DFT results

formula; space group; system; method; remark; result
NaBaHgBi; F-43m, No. 216; ε_biax = +1.5% in the (111) plane, all other strains zero; PBEsol; doubtful; reciprocal of the direction-averaged inverse hole effective mass 0.189 m_e
LaAuAl; C2/m, No. 12; -; PBEsol; -; "average DOS within approximately ±0.2 eV of the Fermi level 0.586 states/eV per atom; Voigt–Reuss–Hill shear modulus 20.31 GPa; E_VRH 54.25 GPa; Hill-averaged Poisson ratio 0.335; longitudinal wave velocity of the polycrystalline aggregate 3.150 km s⁻¹; polycrystalline transverse sound velocity 1.568 km s⁻¹"